DFT results

orthorhombic ZnGa3Al4 (space group Imm2); GGA-PBEsol; bulk elastic modulus 70 GPa
rock-salt ZnO, [110], [001] shear strain component = +3.6%; HSE03; computed band gap 2.4 eV; vs observed: unstrained ZnO (wurtzite, P63mc): band gap = 3.2 eV
ZrCuGa5 (space group P4/mmm); mBEEF; volume per atom 16 Å³ per atom
rhombohedral Pb5Ge2S5Se2 (space group R3m); r²SCAN; conduction-band effective mass 0.22 mₑ
cubic Li2PdAl (space group F-43m), same cell size and shape as Li2AgAl; GGA-PBEsol; dimensionless electron–phonon coupling λel-ph 0.401; electronic mean free path ℓ at 300 K 10.10 nm
orthorhombic BaAl (space group Cmcm); r²SCAN; volume per atom 38 Å³ per atom
rhombohedral RbTlO (space group R3m); MACE-MPA-0 (machine-learned potential); elastic modulus C44 7.15 GPa; Hill-averaged Poisson ratio 0.321; speed of sound (longitudinal, polycrystalline) 2.438 km s⁻¹; isotropic aggregate VS 1.251 km s⁻¹; Debye temperature (elastic) 142.0 K
trigonal MgBeAsH (space group P3m1); HSE; volume per atom 13 Å³ per atom
BeHg4Se5 (space group I-4); MACE-MPA-0 (machine-learned potential); E_form -0.3 eV atom⁻¹
CaMg2Sb2 (space group P-3m1), at 4 GPa; GW (G0W0 from PBE); computed band gap 1.3 eV
monoclinic BaAgSi2P3 (space group P21/m), same cell size and shape as BaCuSi2P3; r²SCAN; average nearest-neighbour interatomic distance 2.418 Å; average Ag-site bond length (3 nearest neighbors) 2.483 Å
tetragonal TiNi2Si2 (space group I4/mmm); HSE; bulk elastic modulus 183 GPa
monoclinic Ba2SrMg2Sb4 (space group C2/m); r²SCAN; volume per atom 34 Å³ per atom
Cs2MgC2O6 (space group R-3m); HSE; volume per atom 17 Å³ per atom
orthorhombic BaSr2O3 (space group Immm); LDA; harmonic mean of the directional hole effective masses 1.971 mₑ
L11 PdAg; r2SCAN+D3(BJ)-ATM; DOS within ~0.2 eV of EF 0.443 states/eV per atom; avg. Fermi velocity vF 6.869 10⁵ m/s; Drude plasma energy ħω_p averaged over directions 6.491 eV; intraband plasma frequency ωp (E ∥ ab) 6.667 eV; Drude plasma energy ħω_p along the c axis 6.123 eV; product of resistivity and electron mean free path, averaged over directions 9.397 10⁻¹⁶ Ω m²
orthorhombic YZn3Ru2 (space group Cmmm); PET-OMat-S (machine-learned potential) (remark: without LO-TO splitting); highest-frequency Γ mode without LO–TO splitting 275 cm-1
rhombohedral Sn3CdSSe3 (space group R3m); MS1 (remark: doubtful: the gap is so narrow that the bands may be inverted); conduction-band effective mass 0.23 mₑ
tetragonal Ir5Pt3 (space group P4/mmm), same cell size and shape as Ir5Rh3; GGA-PBEsol; softest optical mode frequency at q = 0 (negative if unstable) 57.99 cm-1
VPd (space group Pmma), +1.5% uniaxial strain along [100], other dimensions held; GGA-PBEsol; average nearest-neighbour interatomic distance 2.652 Å; shortest bond length from Pd to its first coordination sphere 2.652 Å; distance from palladium to the furthest atom in its first coordination sphere 2.752 Å
cubic InB3N4 (space group P-43m); LDA; polycrystalline shear modulus in the Voigt-Reuss-Hill approximation 160.6 GPa; Young's modulus E in the Hill approximation 407.6 GPa; elastic modulus C11 483.3 GPa; elastic modulus C12 200.5 GPa; elastic modulus C44 174.8 GPa
NbCo (space group P2/m); HSE; softest optical mode frequency at q = 0 (negative if unstable) 60.14 cm-1
monoclinic Fe2Sb2O7 (space group C2/m), same cell size and shape as Fe2As2O7; HSE (remark: doubtful: it relaxed to a cell whose proportions differ from the given one's by over 8%); computed band gap 0.7 eV
monoclinic Ta2HfSnSe8 (space group C2/m); MS1; DOS within ~0.4 eV of EF 0.330 states/eV per atom